## Cl1 Pr1 S1 (P21/c, No. 14)
DFT-HSE06 results
remark: 4f levels left out
computed least direct gap: 3.73 eV